DFT results

| compound | theory | remark | E_th (thermochemical, 0 K) [eV] |
|---|---|---|---|
| electron-induced gas-phase heterolysis of Zr(SiH3)4 to Zr(SiH3)3⁺ and SiH3⁻ with rearrangement of the cation | ωB97M-V//ωB97X-D3(BJ) | not checked against measurements | 6.50 |